Calculated properties

| Compound | System | Theory | Remark | pre-reaction adsorption energy, negative for a bound state [eV] |
|---|---|---|---|---|
| 5-coordinated surface site of ScF3 (100) | ligand transfer F* + AlCl(CH3)2 → CH3* + AlFCl(CH3), which hands CH3 to a top Sc atom (originally bonded to 5 F; already with 2 CH3 in place of as many F), surface area of 1.62 nm² per cell | HSE06-D3(BJ)//r2SCAN+rVV10 | not checked against measurements | -2.37 |